First-principles data

r²SCAN+rVV10 on rescaled PBEsol geometries gives the solute element Zn at the (111)-oriented free surface of Cu (copper) (#225) (close-packed B step (triangular riser) of the non-reconstructed (332) vicinal face, 11.7 Å terrace width, Zn line density 1 per 7.6 Å of step) (remark: this method missed its lab check; sensitive to the k-mesh) a binding energy to the step (from its best terrace site to its best step site, positive if it gathers at steps) of 0.08 eV, a change in the step energy per length (on moving the Zn from the terrace to the step) of -10 meV/Å, a log10 of the ratio of its best step site's occupancy to its best terrace site's (dilute Boltzmann estimate at 25 °C) of 1.3, a log10 of the ratio of its best step site's occupancy to its best terrace site's (dilute Boltzmann estimate at 200 °C) of 0.8 and a log10 of the ratio of its best step site's occupancy to its best terrace site's (dilute Boltzmann estimate at 400 °C) of 0.6.